Relaxed structures from a DFT study of these cases:
- an O vacancy with added F near the interface of amorphous SiO2 on monolayer MoS2
- an O vacancy near the interface of amorphous SiO2 on monolayer MoS2

They can include metastable forms and reference structures, such as a clean host or a free molecule. Learned potentials proposed many of the starting structures, and made any amorphous part.

A periodic cell (FH8Mo16O85S32Si41, net moment 1 μB), relaxed in r2SCAN+rVV10:
183
Lattice="12.6898 0 0 0 10.9897 0 0 0 22.2049" pbc="T T T"
S 1.49 2.408 1.675
S 4.663 2.412 1.676
S 7.836 2.414 1.677
S 11.011 2.411 1.673
S 3.08 5.155 1.685
S 6.254 5.156 1.685
S 9.421 5.154 1.686
S 12.595 5.154 1.678
S 1.502 7.895 1.71
S 4.664 7.899 1.69
S 7.834 7.904 1.682
S 11.01 7.904 1.673
S 3.077 10.648 1.678
S 9.424 10.65 1.669
S 12.598 10.65 1.676
S 6.247 10.65 1.675
Mo 3.078 1.491 3.23
Mo 6.249 1.494 3.229
Mo 9.424 1.492 3.224
Mo 12.595 1.49 3.233
Mo 1.492 4.237 3.236
Mo 4.665 4.238 3.24
Mo 7.839 4.241 3.243
Mo 11.01 4.241 3.236
Mo 6.257 6.986 3.242
Mo 9.424 6.991 3.234
Mo 12.591 6.984 3.234
Mo 1.492 9.741 3.243
Mo 4.664 9.739 3.239
Mo 7.839 9.738 3.231
Mo 11.01 9.738 3.231
Mo 3.083 6.977 3.252
S 1.49 2.401 4.785
S 4.663 2.404 4.793
S 7.837 2.403 4.791
S 11.007 2.407 4.781
S 3.077 5.143 4.803
S 6.252 5.154 4.799
S 9.425 5.162 4.797
S 12.597 5.155 4.794
S 1.486 7.902 4.8
S 4.67 7.9 4.791
S 7.842 7.909 4.797
S 11.01 7.909 4.779
S 3.077 10.657 4.794
S 6.257 10.659 4.78
S 9.422 10.656 4.786
S 12.59 10.653 4.798
H 4.804 8.851 7.041
H 9.017 1.848 7.175
H 12.282 6.868 7.449
O 4.795 9.735 7.422
O 11.117 4.1 7.621
H 10.504 8.291 7.63
O 9.945 9.087 7.572
F 1.494 3.163 7.796
O 11.401 6.746 7.817
O 7.471 9.862 7.846
Si 11.054 2.496 7.932
O 9.537 1.899 7.984
Si 5.988 10.183 8.414
Si 11.14 5.356 8.642
Si 8.725 9.165 8.616
O 5.768 0.771 8.675
O 3.559 2.191 8.947
Si 2.006 2.503 9.14
O 8.334 7.699 9.172
O 9.669 5.458 9.292
O 1.195 1.116 9.413
O 5.942 3.245 9.443
Si 5.044 1.918 9.531
O 11.628 2.377 9.472
O 6.949 5.568 9.509
O 12.333 5.179 9.715
Si 8.369 6.256 9.845
O 5.921 9.383 9.816
O 9.054 10.035 9.933
Si 12.461 1.204 10.211
O 4.383 5.196 10.214
O 11.536 10.867 10.235
O 1.665 3.553 10.329
Si 5.891 4.625 10.274
O 1.985 6.151 10.379
O 4.049 7.733 10.605
Si 0.922 4.959 10.661
Si 10.039 10.844 10.883
O 9.476 1.375 11.046
Si 3.478 6.288 10.978
Si 4.896 9.025 10.994
O 4.927 1.603 11.113
O 3.847 10.238 11.213
O 8.456 6.186 11.465
O 0.152 1.565 11.752
O 6.199 4.493 11.864
O 10.928 6.109 11.983
Si 4.14 0.586 12.084
O 9.548 3.773 12.141
O 0.539 5.079 12.248
Si 8.992 2.259 12.31
O 5.788 8.814 12.335
O 7.37 2.28 12.384
Si 9.529 5.389 12.366
O 1.119 10.171 12.368
O 10.072 10.189 12.38
O 2.734 1.256 12.505
O 3.474 6.086 12.595
Si 1.199 0.776 12.696
O 0.239 7.703 12.69
Si 12.268 6.241 12.876
Si 6.437 3.422 13.042
O 5.094 0.141 13.32
Si 1.076 8.9 13.366
O 7.66 10.441 13.39
Si 6.15 9.904 13.488
O 9.459 1.413 13.633
O 2.599 8.369 13.624
Si 9.224 10.782 13.644
O 5.048 2.888 13.693
O 9.292 5.637 13.935
Si 3.153 6.879 13.97
O 0.782 1.019 14.232
O 7.248 4.055 14.303
O 11.818 6.11 14.432
O 1.972 6.162 14.845
O 0.419 9.44 14.76
O 4.519 6.957 14.852
O 5.978 9.187 14.914
O 9.726 10.14 15.022
Si 10.32 6.128 15.073
Si 4.453 3.003 15.2
O 3.215 4.008 15.191
Si 0.628 10.913 15.418
O 9.706 7.552 15.519
O 3.957 1.559 15.71
Si 5.208 8.076 15.793
Si 7.156 3.823 15.903
Si 2.177 4.981 15.94
O 5.58 3.593 16.218
Si 9.629 9.021 16.176
O 12.114 0.426 16.331
O 7.973 2.485 16.349
O 10.357 5.115 16.333
O 1.983 10.887 16.294
O 0.884 4.091 16.392
O 4.05 8.826 16.641
O 7.785 5.049 16.766
Si 3.021 0.979 16.889
O 6.304 7.509 16.866
O 8.246 9.27 17.014
O 10.929 9.097 17.117
O 2.787 5.616 17.31
O 9.962 1.213 17.506
Si 9.248 5.018 17.512
O 2.228 2.177 17.626
Si 11.536 0.982 17.726
Si 8.725 2.201 17.769
Si 0.963 3.194 17.768
O 3.956 0.196 17.945
Si 7.063 8.548 17.884
O 12.308 2.365 18.086
Si 4.23 9.594 18.061
O 9.321 3.617 18.315
O 5.831 9.483 18.449
O 9.541 6.232 18.511
O 0.398 8.648 18.576
Si 11.575 9.239 18.59
H 7.137 0.885 18.688
O 7.704 1.635 18.885
Si 2.454 5.391 18.9
O 11.705 10.841 18.886
O 1.317 4.217 18.974
O 3.119 8.969 19.052
O 7.816 7.978 19.196
H 4.313 4.257 19.416
Si 1.69 8.332 19.525
O 1.882 6.728 19.577
Si 9.295 7.405 19.599
O 10.522 8.475 19.571
O 3.796 5.008 19.716
O 1.274 8.948 20.955
O 9.281 6.861 21.115
H 8.583 6.257 21.38
H 1.654 8.592 21.765

A periodic cell (FH8Mo16O85S32Si41, charge -1), relaxed in r2SCAN+rVV10:
183
Lattice="12.6898 0 0 0 10.9897 0 0 0 22.2049" pbc="T T T"
S 1.403 2.533 1.718
S 4.586 2.537 1.708
S 7.776 2.534 1.717
S 10.941 2.526 1.688
S 2.999 5.277 1.714
S 6.184 5.277 1.71
S 9.357 5.272 1.722
S 12.51 5.275 1.717
S 1.428 8.033 1.735
S 4.59 8.026 1.714
S 7.766 8.028 1.704
S 10.938 8.044 1.707
S 3.002 10.779 1.709
S 6.176 10.776 1.703
S 9.354 10.793 1.72
S 12.518 10.79 1.721
Mo 3.003 1.614 3.264
Mo 6.175 1.617 3.259
Mo 9.378 1.639 3.277
Mo 12.495 1.629 3.287
Mo 10.933 4.33 3.268
Mo 1.415 4.365 3.271
Mo 4.591 4.366 3.268
Mo 7.767 4.366 3.274
Mo 3.006 7.104 3.274
Mo 6.187 7.109 3.263
Mo 9.355 7.121 3.261
Mo 12.519 7.122 3.259
Mo 1.422 9.875 3.275
Mo 4.59 9.866 3.265
Mo 7.759 9.857 3.259
Mo 10.939 9.869 3.276
S 1.413 2.53 4.829
S 4.59 2.532 4.823
S 7.755 2.537 4.832
S 3.003 5.273 4.83
S 6.18 5.282 4.826
S 9.351 5.286 4.83
S 12.519 5.287 4.825
S 1.415 8.031 4.828
S 4.598 8.022 4.809
S 7.769 8.028 4.824
S 10.941 8.031 4.809
S 3.008 10.782 4.83
S 6.185 10.782 4.807
S 9.343 10.78 4.83
S 10.952 2.518 4.88
S 12.515 10.785 4.853
H 4.801 8.953 6.938
H 11.932 6.544 7.023
H 9.2 1.315 7.194
O 4.808 9.777 7.439
O 11.086 4.007 7.587
O 10.008 9.063 7.625
Si 11.131 2.341 7.713
H 10.555 8.257 7.665
F 1.591 3.119 7.791
O 11.365 6.63 7.801
O 9.578 1.796 7.936
O 7.502 9.796 7.854
Si 6.026 10.14 8.427
Si 11.121 5.229 8.62
Si 8.764 9.122 8.636
O 5.858 0.721 8.767
O 3.618 2.128 8.969
Si 2.058 2.436 9.133
O 8.404 7.653 9.201
O 11.708 2.281 9.314
O 9.679 5.362 9.349
O 1.274 1.034 9.403
O 5.975 3.226 9.462
O 6.956 5.565 9.528
Si 5.099 1.884 9.562
O 12.315 5.077 9.712
O 5.932 9.28 9.797
Si 8.401 6.205 9.863
O 9.049 10.018 9.948
Si 12.493 1.144 10.12
O 4.395 5.181 10.206
O 11.565 10.802 10.207
O 1.698 3.488 10.322
Si 5.902 4.611 10.277
O 1.974 6.087 10.368
Si 0.918 4.88 10.633
O 4 7.715 10.631
Si 10.076 10.819 10.861
O 9.534 1.357 11.04
Si 3.46 6.248 10.967
Si 4.898 8.983 10.979
O 4.965 1.604 11.155
O 3.89 10.232 11.183
O 8.467 6.143 11.491
O 0.163 1.512 11.681
O 6.195 4.477 11.873
O 10.949 6.101 11.987
Si 4.162 0.564 12.083
O 9.604 3.743 12.156
O 0.546 5.014 12.232
Si 9.035 2.234 12.297
O 5.788 8.775 12.326
O 1.153 10.124 12.338
O 7.412 2.273 12.362
Si 9.563 5.358 12.37
O 10.103 10.165 12.365
O 2.746 1.217 12.497
Si 1.202 0.738 12.638
O 3.466 6.037 12.588
O 0.294 7.649 12.677
Si 12.304 6.194 12.858
Si 6.468 3.398 13.031
O 5.1 0.097 13.327
Si 1.11 8.862 13.343
O 7.675 10.405 13.363
Si 6.165 9.866 13.472
O 9.472 1.379 13.628
O 2.633 8.338 13.626
Si 9.241 10.748 13.619
O 5.093 2.852 13.705
O 9.338 5.593 13.946
Si 3.177 6.841 13.959
O 0.763 0.986 14.173
O 7.283 4.036 14.291
O 11.865 6.074 14.424
O 0.439 9.408 14.73
O 4.555 6.913 14.828
O 2.007 6.131 14.857
O 6.013 9.146 14.901
O 9.735 10.103 15.001
Si 10.372 6.093 15.07
Si 4.503 2.98 15.211
O 3.259 3.978 15.207
Si 0.649 10.89 15.368
O 9.75 7.516 15.515
O 4.018 1.537 15.729
Si 5.24 8.032 15.772
Si 7.204 3.804 15.889
Si 2.216 4.95 15.949
O 5.631 3.58 16.221
Si 9.656 8.989 16.158
O 2.022 10.869 16.22
O 12.155 0.403 16.309
O 8.019 2.462 16.328
O 10.418 5.094 16.343
O 0.922 4.056 16.39
O 4.076 8.775 16.62
O 7.843 5.024 16.754
O 6.333 7.463 16.847
Si 3.049 0.937 16.869
O 8.273 9.228 17.001
O 10.96 9.084 17.092
O 2.815 5.58 17.325
O 9.993 1.169 17.486
Si 9.299 4.986 17.512
O 2.246 2.123 17.615
Si 11.569 0.946 17.706
Si 8.764 2.167 17.749
Si 0.992 3.152 17.761
O 3.958 0.135 17.932
Si 7.089 8.502 17.868
Si 4.249 9.536 18.044
O 12.328 2.335 18.069
O 9.366 3.576 18.3
O 5.853 9.435 18.428
O 9.578 6.187 18.528
O 0.427 8.605 18.547
Si 11.609 9.207 18.567
H 7.191 0.834 18.677
O 7.735 1.605 18.859
Si 2.474 5.35 18.913
O 11.749 10.808 18.864
O 1.35 4.163 18.973
O 3.143 8.9 19.032
O 7.842 7.933 19.178
H 4.286 4.175 19.525
Si 1.706 8.288 19.519
O 10.548 8.449 19.538
O 1.883 6.683 19.579
Si 9.323 7.376 19.599
O 3.812 4.981 19.74
O 1.289 8.934 20.929
O 9.327 6.876 21.123
H 8.634 6.307 21.466
H 1.573 8.568 21.777

A periodic cell (FH8Mo16O85S32Si41, net moment 1 μB), relaxed in r2SCAN+rVV10:
183
Lattice="12.6898 0 0 0 10.9897 0 0 0 22.2049" pbc="T T T"
S 2.448 2.679 1.542
S 5.631 2.674 1.539
S 8.804 2.667 1.544
S 11.972 2.67 1.544
S 0.868 5.422 1.548
S 4.038 5.418 1.547
S 7.215 5.416 1.546
S 10.391 5.417 1.546
S 5.629 8.167 1.547
S 4.037 10.915 1.539
S 7.213 10.914 1.546
S 10.386 10.909 1.548
S 2.46 8.164 1.572
S 8.804 8.178 1.554
S 11.964 8.162 1.555
S 0.864 10.917 1.551
Mo 0.867 1.759 3.104
Mo 4.041 1.762 3.089
Mo 7.215 1.756 3.1
Mo 10.389 1.754 3.105
Mo 2.455 4.505 3.106
Mo 5.626 4.502 3.1
Mo 8.804 4.498 3.099
Mo 11.973 4.5 3.102
Mo 0.864 7.248 3.111
Mo 4.046 7.244 3.107
Mo 10.382 7.248 3.107
Mo 7.222 7.251 3.099
Mo 2.454 10.008 3.108
Mo 5.624 10.005 3.101
Mo 8.796 9.997 3.108
Mo 11.972 9.996 3.108
S 5.636 8.164 4.648
S 4.038 10.934 4.649
S 2.459 2.671 4.656
S 5.625 2.671 4.655
S 8.801 2.669 4.661
S 11.974 2.673 4.66
S 0.864 5.415 4.667
S 4.043 5.414 4.663
S 7.217 5.416 4.655
S 10.382 5.41 4.652
S 2.457 8.17 4.663
S 8.796 8.163 4.665
S 11.968 8.163 4.668
S 0.866 10.92 4.667
S 7.207 10.919 4.662
S 10.382 10.909 4.652
H 4.882 8.783 6.865
H 11.678 6.678 7.081
H 10.493 0.402 7.433
O 10.858 1.295 7.363
O 4.641 9.574 7.359
O 10.901 6.629 7.649
F 1.091 3.015 7.717
O 10.74 3.933 7.719
H 10.222 8.375 7.676
O 9.713 9.198 7.77
O 7.228 9.924 8.006
Si 10.338 2.476 8.36
Si 5.684 10.127 8.458
Si 10.748 5.303 8.595
O 5.32 0.688 8.708
Si 8.427 9.125 8.749
O 3.142 2.134 8.976
Si 1.582 2.456 9.109
O 7.98 7.614 9.103
O 9.294 5.388 9.296
O 0.751 1.103 9.467
O 5.548 3.158 9.481
O 6.563 5.485 9.514
Si 4.62 1.847 9.566
O 11.974 5.279 9.645
O 11.2 2.437 9.769
Si 7.985 6.186 9.826
O 5.567 9.32 9.852
O 1.245 3.563 10.243
O 8.746 9.831 10.164
Si 5.515 4.542 10.305
O 4.005 5.105 10.267
Si 12.081 1.213 10.357
O 1.637 6.143 10.401
O 11.163 10.864 10.356
Si 0.535 4.972 10.609
O 3.751 7.64 10.687
Si 3.119 6.215 11.03
O 9.041 1.251 11.147
O 4.512 1.533 11.149
Si 4.574 8.95 11.051
Si 9.698 10.749 11.053
O 3.505 10.142 11.296
O 8.059 6.144 11.446
O 12.53 1.525 11.884
O 5.846 4.41 11.894
O 10.517 6.026 11.971
Si 3.792 0.5 12.154
O 9.101 3.706 12.163
O 0.139 5.038 12.197
Si 8.574 2.185 12.387
Si 9.109 5.33 12.362
O 5.495 8.755 12.374
O 6.955 2.176 12.455
O 0.742 10.095 12.451
O 2.396 1.145 12.636
O 3.082 5.985 12.644
O 9.791 10.157 12.567
O 12.508 7.642 12.714
Si 0.856 0.688 12.814
Si 11.859 6.169 12.858
Si 6.037 3.344 13.087
O 4.784 0.075 13.366
Si 0.675 8.806 13.422
O 7.338 10.36 13.495
Si 5.824 9.827 13.551
O 9.071 1.388 13.732
O 4.641 2.82 13.729
O 2.192 8.257 13.674
Si 8.881 10.75 13.79
O 8.865 5.612 13.923
Si 2.756 6.772 14.021
O 0.422 0.912 14.349
O 6.855 3.964 14.352
O 11.411 6.008 14.413
O 0.029 9.328 14.831
O 1.581 6.049 14.9
O 4.129 6.867 14.894
O 5.607 9.091 14.961
Si 9.916 6.068 15.057
Si 4.055 2.894 15.243
O 2.81 3.888 15.248
O 9.356 10.13 15.186
O 9.351 7.511 15.509
Si 0.254 10.787 15.514
O 3.569 1.441 15.742
Si 4.826 7.982 15.835
Si 6.761 3.722 15.952
Si 1.784 4.87 15.999
O 5.187 3.474 16.262
O 9.939 5.036 16.3
Si 9.254 8.932 16.263
O 11.746 0.287 16.441
O 7.595 2.397 16.406
O 1.614 10.752 16.383
O 0.49 3.987 16.466
O 3.672 8.738 16.684
O 7.378 4.958 16.807
Si 2.651 0.867 16.941
O 5.911 7.401 16.912
O 7.864 9.139 17.097
O 10.537 8.957 17.228
O 2.41 5.503 17.361
Si 8.863 4.95 17.508
O 9.589 1.135 17.577
O 1.858 2.07 17.669
Si 11.155 0.869 17.82
Si 8.363 2.139 17.825
Si 0.591 3.081 17.836
O 3.598 0.1 17.999
Si 6.667 8.421 17.951
Si 3.85 9.493 18.11
O 11.947 2.242 18.174
O 8.972 3.564 18.331
O 9.175 6.196 18.46
O 5.442 9.362 18.515
O 12.67 8.532 18.72
Si 11.16 9.124 18.709
H 6.79 0.845 18.795
O 7.346 1.609 18.964
O 0.961 4.099 19.04
Si 2.09 5.281 18.953
O 11.282 10.73 18.988
O 2.729 8.871 19.092
O 7.399 7.836 19.269
H 3.949 4.146 19.479
O 1.516 6.619 19.621
Si 8.888 7.268 19.64
Si 1.318 8.222 19.601
O 10.097 8.362 19.686
O 3.439 4.908 19.764
O 8.866 6.59 21.099
O 0.966 8.818 21.057
H 8.098 6.081 21.374
H 1.629 8.727 21.753

A periodic cell (FH8Mo16O85S32Si41, net moment 1 μB), relaxed in r2SCAN+rVV10:
183
Lattice="12.6898 0 0 0 10.9897 0 0 0 22.2049" pbc="T T T"
S 1.478 2.51 1.591
S 4.644 2.511 1.591
S 7.814 2.515 1.58
S 10.996 2.51 1.577
S 9.401 5.25 1.604
S 3.064 5.255 1.603
S 6.235 5.256 1.601
S 12.583 5.255 1.594
S 1.488 7.989 1.635
S 4.648 7.997 1.609
S 7.817 8 1.598
S 10.995 7.999 1.59
S 3.063 10.747 1.596
S 6.232 10.746 1.588
S 9.408 10.742 1.579
S 12.586 10.745 1.587
Mo 3.062 1.591 3.149
Mo 6.236 1.593 3.139
Mo 9.402 1.592 3.126
Mo 12.58 1.589 3.141
Mo 10.992 4.34 3.143
Mo 9.408 7.087 3.15
Mo 7.823 9.834 3.144
Mo 10.997 9.835 3.142
Mo 1.478 4.336 3.155
Mo 4.649 4.336 3.157
Mo 7.82 4.335 3.156
Mo 3.069 7.075 3.174
Mo 6.242 7.084 3.16
Mo 12.574 7.082 3.155
Mo 1.478 9.839 3.158
Mo 4.65 9.838 3.156
S 1.472 2.501 4.705
S 4.652 2.5 4.708
S 7.823 2.498 4.701
S 10.979 2.507 4.67
S 3.063 5.24 4.722
S 6.238 5.249 4.715
S 12.575 5.248 4.709
S 9.409 5.253 4.71
S 1.471 8.002 4.719
S 4.657 8.001 4.712
S 7.828 8.007 4.713
S 10.991 8.009 4.698
S 3.062 10.756 4.712
S 6.247 10.76 4.693
S 9.409 10.76 4.694
S 12.575 10.752 4.704
H 4.809 9.011 6.936
H 12.031 6.627 7.095
F 12.249 1.685 7.189
H 9.689 0.897 7.285
O 4.862 9.887 7.332
H 10.544 8.358 7.628
O 9.995 9.16 7.632
O 11.104 3.989 7.682
O 11.297 6.641 7.719
O 9.728 1.691 7.829
O 7.515 9.873 7.889
Si 11.143 2.421 8.057
Si 6.015 10.193 8.42
Si 11.104 5.302 8.638
Si 8.755 9.16 8.663
O 5.847 0.757 8.816
O 3.587 2.123 9.027
Si 2.012 2.456 9.117
O 8.391 7.67 9.159
O 9.648 5.394 9.321
O 1.226 1.059 9.521
O 5.944 3.26 9.5
Si 5.078 1.913 9.617
O 11.655 2.363 9.596
O 6.929 5.589 9.553
O 12.318 5.198 9.697
O 5.855 9.255 9.725
Si 8.37 6.239 9.863
O 9.066 10.001 10.004
Si 12.5 1.178 10.316
O 1.641 3.542 10.302
Si 5.884 4.638 10.331
O 4.38 5.213 10.269
O 11.547 10.857 10.304
O 1.971 6.139 10.405
Si 0.902 4.945 10.649
O 3.986 7.745 10.722
Si 10.049 10.831 10.944
Si 3.447 6.277 11.039
Si 4.901 9.019 10.99
O 9.466 1.358 11.086
O 4.97 1.642 11.211
O 3.908 10.277 11.209
O 8.461 6.189 11.482
O 0.173 1.542 11.856
O 6.197 4.498 11.921
O 10.927 6.129 11.999
Si 4.178 0.591 12.139
O 9.564 3.775 12.155
O 0.514 5.053 12.239
Si 9.004 2.263 12.347
O 5.863 8.843 12.287
O 7.386 2.291 12.436
Si 9.536 5.392 12.381
O 1.161 10.152 12.437
O 10.097 10.188 12.442
O 2.768 1.243 12.569
O 3.432 6.038 12.652
O 0.267 7.683 12.735
Si 1.242 0.754 12.776
Si 12.274 6.227 12.887
Si 6.439 3.421 13.095
O 5.107 0.103 13.378
Si 1.1 8.875 13.426
O 7.685 10.466 13.425
Si 6.19 9.885 13.492
O 9.488 1.427 13.672
O 2.619 8.339 13.692
Si 9.246 10.796 13.696
O 5.058 2.872 13.755
O 9.291 5.634 13.949
Si 3.151 6.839 14.029
O 0.841 0.993 14.316
O 7.249 4.05 14.36
O 11.822 6.079 14.443
O 0.439 9.414 14.821
O 1.974 6.139 14.922
O 4.532 6.91 14.891
O 6.047 9.099 14.883
Si 10.326 6.114 15.085
O 9.737 10.15 15.074
Si 4.464 2.976 15.264
O 3.244 4.003 15.274
O 9.728 7.547 15.528
Si 0.647 10.883 15.49
O 3.941 1.535 15.757
Si 5.246 8.042 15.798
Si 7.171 3.794 15.957
Si 2.192 4.962 16.02
Si 9.641 9.007 16.204
O 5.603 3.535 16.286
O 10.358 5.097 16.34
O 12.116 0.408 16.373
O 8.012 2.466 16.39
O 1.98 10.857 16.401
O 0.904 4.063 16.465
O 4.106 8.851 16.618
O 7.793 5.023 16.822
O 6.321 7.478 16.893
Si 3.031 0.958 16.959
O 8.256 9.244 17.039
O 10.935 9.075 17.151
O 2.788 5.604 17.392
Si 9.27 5 17.537
O 9.978 1.181 17.583
O 2.255 2.16 17.708
Si 11.555 0.952 17.782
Si 8.752 2.189 17.819
Si 0.981 3.168 17.842
Si 7.08 8.515 17.911
O 3.986 0.175 17.998
O 12.329 2.331 18.149
Si 4.26 9.569 18.066
O 9.363 3.605 18.348
O 9.579 6.221 18.521
O 5.852 9.448 18.48
O 0.412 8.594 18.567
Si 11.598 9.205 18.616
H 7.147 0.901 18.746
O 7.715 1.653 18.936
O 11.743 10.801 18.927
O 1.321 4.195 19.049
Si 2.454 5.374 18.982
O 3.142 8.903 19.019
O 7.839 7.947 19.22
H 4.302 4.227 19.514
Si 1.706 8.314 19.525
Si 9.321 7.381 19.619
O 10.548 8.449 19.607
O 1.881 6.712 19.66
O 3.794 4.989 19.801
O 1.296 9.018 20.916
O 9.3 6.821 21.128
H 8.607 6.205 21.377
H 1.672 8.7 21.745

A periodic cell (FH8Mo16O85S32Si41, charge -1), relaxed in r2SCAN+rVV10:
183
Lattice="12.6898 0 0 0 10.9897 0 0 0 22.2049" pbc="T T T"
S 1.297 2.45 1.679
S 10.813 2.447 1.658
S 4.445 2.452 1.695
S 7.618 2.457 1.668
S 2.874 5.19 1.697
S 6.037 5.195 1.689
S 9.207 5.195 1.673
S 12.406 5.19 1.671
S 1.304 7.939 1.715
S 4.455 7.945 1.696
S 7.625 7.943 1.673
S 10.813 7.944 1.663
S 2.875 10.7 1.698
S 6.037 10.695 1.678
S 9.219 10.686 1.655
S 12.404 10.695 1.674
Mo 6.045 1.537 3.234
Mo 9.212 1.531 3.204
Mo 12.401 1.538 3.23
Mo 1.289 4.266 3.25
Mo 7.631 4.281 3.237
Mo 10.804 4.285 3.213
Mo 6.051 7.028 3.241
Mo 9.221 7.033 3.221
Mo 12.39 7.023 3.227
Mo 1.288 9.784 3.249
Mo 7.636 9.779 3.223
Mo 10.807 9.778 3.218
Mo 2.861 1.54 3.259
Mo 4.457 4.279 3.256
Mo 2.879 7.017 3.258
Mo 4.463 9.782 3.251
S 10.784 2.459 4.748
S 1.276 2.448 4.827
S 4.46 2.447 4.816
S 7.642 2.444 4.788
S 2.869 5.183 4.822
S 6.054 5.198 4.803
S 9.226 5.202 4.783
S 12.383 5.192 4.786
S 1.277 7.941 4.803
S 4.468 7.94 4.799
S 10.806 7.95 4.764
S 7.643 7.951 4.789
S 2.872 10.693 4.816
S 6.063 10.702 4.783
S 9.223 10.7 4.773
S 12.381 10.694 4.793
H 4.894 8.746 7.173
F 11.786 1.533 7.267
H 12.35 6.872 7.356
H 8.868 2.232 7.452
O 4.897 9.664 7.458
H 10.572 8.276 7.598
O 10.009 9.069 7.562
O 11.223 4.065 7.663
O 11.457 6.726 7.687
O 7.567 9.886 7.878
O 9.433 2.124 8.221
Si 10.988 2.548 8.181
Si 6.076 10.185 8.438
Si 11.239 5.388 8.603
Si 8.812 9.158 8.631
O 5.83 0.766 8.657
Si 2 2.613 8.768
O 3.588 2.138 8.97
O 9.762 5.489 9.25
O 8.378 7.696 9.171
O 1.221 1.177 9.326
O 5.998 3.219 9.418
Si 5.06 1.904 9.508
O 7.046 5.523 9.485
O 11.613 2.453 9.667
O 12.422 5.319 9.682
Si 8.448 6.244 9.823
O 6.033 9.403 9.854
O 9.203 9.984 9.957
Si 12.593 1.27 10.225
O 1.705 3.568 10.198
Si 5.971 4.591 10.246
O 4.482 5.199 10.203
O 11.646 10.926 10.262
O 2.087 6.184 10.377
Si 1.027 4.959 10.585
O 4.177 7.723 10.622
Si 10.162 10.835 10.9
Si 3.575 6.281 10.97
Si 5.008 9.019 11.02
O 9.504 1.326 11.074
O 5.049 1.579 11.108
O 3.95 10.216 11.263
O 8.538 6.16 11.445
O 0.298 1.583 11.779
O 6.289 4.462 11.841
O 11.005 6.104 11.966
Si 4.264 0.585 12.092
O 9.627 3.753 12.138
O 0.631 5.08 12.189
Si 9.074 2.239 12.329
Si 9.616 5.371 12.347
O 7.458 2.261 12.448
O 5.908 8.798 12.359
O 1.23 10.17 12.381
O 10.21 10.179 12.402
O 2.874 1.239 12.573
O 3.578 6.068 12.593
Si 1.33 0.777 12.705
O 0.321 7.703 12.683
Si 12.366 6.225 12.829
Si 6.515 3.423 13.041
O 5.237 0.146 13.326
Si 1.17 8.89 13.357
O 7.793 10.413 13.412
Si 6.274 9.899 13.496
O 2.689 8.348 13.624
O 9.574 1.406 13.653
O 5.131 2.892 13.708
Si 9.353 10.773 13.655
O 9.385 5.625 13.919
Si 3.25 6.861 13.96
O 0.898 1.006 14.248
O 7.31 4.096 14.299
O 11.922 6.079 14.395
O 2.075 6.143 14.848
O 4.616 6.95 14.849
O 0.523 9.421 14.765
O 6.087 9.185 14.927
Si 10.43 6.113 15.04
O 9.851 10.141 15.042
Si 4.555 2.988 15.22
O 3.32 3.995 15.241
Si 0.735 10.895 15.418
O 9.826 7.543 15.493
O 4.06 1.542 15.729
Si 5.308 8.068 15.786
Si 7.255 3.831 15.892
Si 2.271 4.976 15.955
O 5.691 3.566 16.237
Si 9.744 9 16.17
O 12.219 0.402 16.337
O 8.101 2.5 16.312
O 10.461 5.111 16.312
O 2.081 10.868 16.315
O 0.98 4.081 16.407
O 4.15 8.817 16.638
O 7.886 5.052 16.765
Si 3.119 0.961 16.901
O 6.398 7.491 16.863
O 8.357 9.238 17.008
O 11.037 9.063 17.124
O 2.858 5.628 17.329
O 10.063 1.202 17.501
Si 9.357 5.017 17.494
O 2.328 2.163 17.64
Si 11.636 0.963 17.725
Si 8.833 2.204 17.74
Si 1.061 3.178 17.777
Si 7.165 8.527 17.875
O 4.053 0.179 17.961
O 12.408 2.346 18.091
Si 4.332 9.576 18.06
O 9.434 3.614 18.295
O 5.936 9.468 18.442
O 9.654 6.227 18.498
H 7.231 0.892 18.642
O 0.504 8.634 18.587
Si 11.679 9.22 18.595
O 7.791 1.647 18.843
Si 2.537 5.383 18.918
O 11.797 10.824 18.887
O 1.409 4.2 18.987
O 3.224 8.938 19.046
O 7.915 7.957 19.19
H 4.392 4.237 19.428
Si 1.795 8.32 19.543
O 1.966 6.713 19.613
Si 9.395 7.389 19.596
O 10.623 8.46 19.577
O 3.887 4.998 19.721
O 1.414 8.969 20.964
O 9.38 6.841 21.108
H 8.681 6.253 21.401
H 1.592 8.511 21.795
